r²SCAN+U gives monoclinic SrFe₂Se₄O₁₂ in P2/m a bulk modulus B0 of 54 GPa.
HSE06 predicts that tetragonal Hg₄TeSe₂S in I-42m has a computed energy band gap of 0.0 eV.
r²SCAN predicts that cubic Ir₃Pa(110) in Pm-3m has a surface energy σ of 2.6 J/m2.
r²SCAN gives scheelite-type strontium molybdate in I4₁/a an ε(0) of 9. In the lab, SrMoO4 (I41/a) shows a static permittivity of 9.49 (ceramic, microwave frequency).
r²SCAN+rVV10 predicts that triclinic Ag₅Cl₇ in P-1 has a computed energy band gap of 0.0 eV.
r²SCAN predicts that B20 cobalt monosilicide in P2₁3 has a mean atomic volume of 11 Å³/atom.
r²SCAN+DMFT at 600 K with a fixed double counting predicts that Nb2Mn3Ir in P63/mmc (remark: with mostly assumed scattering) has a κel (DMFT, PM phase, T = 600 K) of 18.3 W/(m K).
r²SCAN+U predicts that zinc-blende cobalt(II) oxide has a site magnetic moment (max.) of 2.44 μB, a net magnetization of 0.00 T and a lowest energy among non-FM spin configurations, referenced to FM of -90 meV per magnetic atom. Experimentally, CoO (Fm-3m) has an ordered moment of 3.8 μB (for Co, bulk).